DFT results

## Ga1 N1 [#186], ordered alloy formed by replacing 1 out of every 4 Ga atoms with Al, wurtzite structure, neutral Ga3AlN4 cell of symmetry P3m1, Al fills whole (0001) planes, in tension along [0001], other stresses relaxed
DFT-r2SCAN results
volume change (at 14% tensile strain): 11.2 %
volume change (at 14.5% tensile strain): 11.7 %
volume change (at 15% tensile strain): 12.2 %
volume change (at 15.6% tensile strain): 13.0 %
volume change (at 16.2% tensile strain): 13.7 %
volume change (at 17.5% tensile strain): 15.3 %

## Si [Fd-3m], ordered alloy with Ge on 1 of 16 Si sites, neutral Si15Ge cell of symmetry F-43m, in tension along [111], other stresses relaxed
DFT-r2SCAN results
volume change (at 1% tensile strain): 0.7 %
volume change (at 2.5% tensile strain): 1.7 %
volume change (at 5% tensile strain): 3.5 %
volume change (at 7.5% tensile strain): 5.4 %
volume change (at 10% tensile strain): 7.4 %
volume change (at 12.5% tensile strain): 9.5 %